First-principles data

- YCoSi2 in Cmcm: r2SCAN density 5.26 g cm⁻³, energy above the convex hull of competing phases -6 meV per atom, E_coh 5.29 eV atom⁻¹, DOS(E_F) 0.44 per eV per atom
- ZnCl2(010)/monoclinic Ga2O3(100): r²SCAN+rVV10 work of separation per unit area 0.479 J/m2, closest atomic contact across the interface 2.09 Å, interfacial dipole shift 1.28 eV
- AgIn5Se8(001) with a ThOTe(001) overlayer: r²SCAN+rVV10 with HSE06 band edges valence band offset ΔE_v (positive if lower in AgIn5Se8) 0.495 eV, conduction band offset ΔE_c (positive if lower in AgIn5Se8) -0.144 eV
- film of Pb3Ta on a-Al2O3: r2SCAN (remark: a learned potential made the glass) metal work function after separation from the dielectric 3.92 eV, rigid work of separation 0.271 J/m2
- P4/mmm Ba2Nb5O9(001) on I4/m Ti4O5(001): r²SCAN+rVV10 work of separation per unit area 2.36 J/m2, closest atomic contact across the interface 2.00 Å, contact potential difference Φ(Ba2Nb5O9) − Φ(Ti4O5) 1.04 eV
- Zn(0001) contact to 1L-HfSe2: r²SCAN+rVV10 with HSE06 band edges (remark: this method failed a lab check: a barrier's change between two contacts, against spectra) electron barrier height 0.207 eV, hole barrier height 0.929 eV
- YScO3(100) with a BaSiN2(010) overlayer: r²SCAN+rVV10 with HSE06 band edges valence band offset ΔE_v (positive if lower in YScO3) 3.17 eV, conduction band offset ΔE_c (positive if lower in YScO3) 1.01 eV
- Cmcm CaPtO3(110) on Fm-3m GeTe(110): r²SCAN+rVV10 with HSE06 band edges valence band offset ΔE_v (positive if lower in GeTe) -1.22 eV, conduction band offset ΔE_c (positive if lower in GeTe) 1.61 eV
- Bi0.5La0.5ScO3/Y0.5La0.5ScO3 heterojunction on a (001) KNbO3 substrate: a dielectric-dependent hybrid + spin-orbit coupling (remark: this method failed a lab check: barrier for electrons) conduction band offset ΔE_c (positive if lower in Bi0.5La0.5ScO3) 1.65 eV
- Rh(111)/Ru(10-11), fit 3: r²SCAN+rVV10 work of separation per unit area 5.63 J/m2, closest atomic contact across the interface 2.49 Å, contact potential difference Φ(Rh) − Φ(Ru) 0.0903 eV
- PtSTe/PdS2 heterobilayer: r²SCAN+rVV10 with HSE06 band edges (remark: this method failed a lab check: barrier for holes) valence band offset ΔE_v (positive if lower in PtSTe) -1.19 eV
- Cu2ZnSiS4(110)/Ca4P2O(001), fit 2: r²SCAN+rVV10 work of separation per unit area 0.777 J/m2, closest atomic contact across the interface 2.20 Å, interfacial dipole shift 0.947 eV
- film of Au3Ru on a-SiO2: r²SCAN with HSE06 band edges (remark: a learned potential made the glass; doubtful) hole barrier height 4.42 eV
- Hf(10-11)/TiC(100): r²SCAN+rVV10 work of separation per unit area 3.90 J/m2, closest atomic contact across the interface 2.21 Å, contact potential difference Φ(Hf) − Φ(TiC) -0.670 eV
- Re(10-10)/TeO3(11-20): r²SCAN+rVV10 closest atomic contact across the interface 2.01 Å, interfacial dipole shift -3.17 eV
- P42/m La2Pd2O5(110) on P42/mnm SnO2(101): r²SCAN+rVV10 with HSE06 band edges valence band offset ΔE_v (positive if lower in SnO2) 1.70 eV, conduction band offset ΔE_c (positive if lower in SnO2) 1.70 eV
- Co2Si(100)/triclinic HfZrO4(001) [baddeleyite (001)]: r²SCAN+rVV10 closest atomic contact across the interface 1.80 Å, interfacial dipole shift -0.744 eV
- P6/mmm TaB2(0001) on P63/mmc MoTe2(0001): r²SCAN+rVV10 with HSE06 band edges (remark: this method failed a lab check: a barrier's change between two metals on one substrate) electron barrier height 0.427 eV, hole barrier height 0.782 eV
- Fm-3m Co2MnAl(110) on Pnma NiSi(001): r²SCAN+rVV10 work of separation per unit area 3.50 J/m2, closest atomic contact across the interface 2.17 Å, contact potential difference Φ(Co2MnAl) − Φ(NiSi) 0.211 eV
- CuGaS2(101) with an AlGaAs2(100) [zincblende (110)] overlayer: r²SCAN+rVV10 with HSE06 band edges valence band offset ΔE_v (positive if lower in CuGaS2) 0.347 eV, conduction band offset ΔE_c (positive if lower in CuGaS2) -0.0872 eV
- BaSe3(100) with a SiC(110) [F-43m] overlayer, fit 2: r²SCAN+rVV10 with HSE06 band edges valence band offset ΔE_v (positive if lower in BaSe3) -0.678 eV, conduction band offset ΔE_c (positive if lower in BaSe3) -0.311 eV
- AlInN2(010) [wurtzite (10-10)]/BiTaO4(010): r²SCAN+rVV10 work of separation per unit area 1.10 J/m2, closest atomic contact across the interface 2.21 Å, interfacial dipole shift 0.470 eV
- Cu2O(111) with a HgI2(001) overlayer: r²SCAN+rVV10 with HSE06 band edges valence band offset ΔE_v (positive if lower in Cu2O) -0.871 eV, conduction band offset ΔE_c (positive if lower in Cu2O) -1.05 eV
- P63/mmc Ti(10-10) on I4/mcm BaTe2(100): r²SCAN+rVV10 closest atomic contact across the interface 2.62 Å, interfacial dipole shift 0.0672 eV
- Ir2P(100)/CaSnF6(11-20): r²SCAN+rVV10 closest atomic contact across the interface 2.13 Å, interfacial dipole shift 0.498 eV
- MgBe2Te3 in Cmc21: r2SCAN density 4.53 g cm⁻³, energy above the convex hull of competing phases 34 meV per atom, E_coh 3.32 eV atom⁻¹
- TaC(100)/BaAgSb(10-10): r²SCAN+rVV10 (remark: this method failed a lab check: work of separation) work of separation per unit area 0.732 J/m2
- CuInSe2(110) with a RbLaSe2(10-11) overlayer: r²SCAN+rVV10 with HSE06 band edges valence band offset ΔE_v (positive if lower in CuInSe2) -0.642 eV, conduction band offset ΔE_c (positive if lower in CuInSe2) 1.49 eV
- TiO2(110) [P4_2/mnm] with a MgAl2C2(0001) overlayer: r²SCAN+rVV10 with HSE06 band edges valence band offset ΔE_v (positive if lower in TiO2) 2.93 eV, conduction band offset ΔE_c (positive if lower in TiO2) 2.08 eV
- Ag(110)/LaScO3(001): r²SCAN+rVV10 closest atomic contact across the interface 2.20 Å, interfacial dipole shift 0.453 eV
- BeSnAsP in Cc: HSE06 calculated band-gap energy 1.39 eV
- Ag(111)/SiO2(001) [I-42d], fit 3: r²SCAN+rVV10 (remark: this method failed a lab check: work of separation) work of separation per unit area 0.868 J/m2